Calculations on Cs$_3$SbF$_8$ (P6$_3$mc, No. 186) with r²SCAN yield a volume per atom of 20.1 A^3/atom. With r²SCAN, we obtain for ZrRhIrIn (I$\bar{4}$m2, No. 119) a bulk modulus K of 197 GPa. Calculations on YCo$_2$GeB (I4mm, No. 107) with r²SCAN yield a density of states at the Fermi level of 0.47 per eV per atom. Calculations on C$_{18}$H$_{18}$Cu$_3$N$_{18}$Na$_2$O$_6$ (P$\bar{1}$, No. 2) with r2SCAN+rVV10 yield an elastic tensor component C$_{45}$ of 5.7 GPa, an elastic tensor component C$_{46}$ of 1.8 GPa and an elastic tensor component C$_{56}$ of 2.7 GPa. With r²SCAN, we obtain for CaYRhAg (P4mm, No. 99) a reflectance at a wavelength of 450 nm of 43 %, a reflectance at a wavelength of 550 nm of 53 %, a reflectance at a wavelength of 633 nm of 62 % and a reflectance at a wavelength of 650 nm of 62 %. With r²SCAN, we obtain for CeYP$_2$ (R$\bar{3}$m, No. 166) a volume per atom of 24.4 A^3/atom. With r²SCAN, we obtain for CaNi$_3$ZnAl (P2/m, No. 10) an optical absorption per unit volume of a small spherical particle in water between 400 and 700 nm of 21 μm²/μm³ and an optical absorption per unit volume of a small spherical particle in water between 700 and 1350 nm of 5.7 μm²/μm³. With r²SCAN, we obtain for Ba$_2$ScIrO$_6$ (Fm$\bar{3}$m, No. 225) a spectral position of the reflectivity minimum of 400 nm and a dip reflectivity R$_{dip}$ of 10 %. With r2SCAN+rVV10, we obtain for Sr$_5$Bi$_3$O (I4/mcm, No. 140) a formation energy from the elements of -1.56 eV/atom. Calculations on Na3MgMn2O6 (P1) with r2SCAN+U yield a Neel temperature of 39 K, a T$_{MFA}$ of 101 K and a Weiss temperature θ$_W$ of 51 K. With r2SCAN+rVV10, we obtain for C$_{10}$H$_{14}$MnN$_8$O$_2$ (P$\bar{1}$, No. 2) a Mn 3d PDOS per atom integrated over occupied states of 5.2, an occupied Mn 3d band centre relative to the VBM of -1.64 eV, a C 2p PDOS per atom integrated over occupied states of 2.4, an occupied C 2p band centre relative to the VBM of -6.09 eV, an O 2p PDOS per atom integrated over occupied states of 4.7 and an occupied O 2p band centre relative to the VBM of -4.67 eV. Calculations on SbAs$_3$Te$_6$ (P2$_1$/m, No. 11) with r2SCAN+rVV10 yield a hole eff. mass (3° from a) of 0.28 mₑ, an effective mass of holes in the b direction of 0.45 mₑ and a hole effective mass at 3° from the normal to the ab plane of 1.7 mₑ.